Simulation summary

Rh vacancy on Si-terminated B20 RhSi(111), unreconstructed surface, lowest-energy termination by PBEsol + transition-state theory with r²SCAN vibrations (remark: the same calculation in r2SCAN missed its lab check on pure metals' adatoms; a lower path may exist; this ideal face wouldn't be stable in equilibrium) → log10 of the defect's own diffusion coefficient in cm²/s at 300 °C -20.8, log10 of the surface mass-transport diffusivity δD in cm³/s at 100 °C (stoichiometric crystal) -61.5, log10 of the surface mass-transport diffusivity δD in cm³/s at 300 °C (stoichiometric crystal) -42.3, log10 of the surface mass-transport diffusivity δD in cm³/s at 400 °C (stoichiometric crystal) -37.0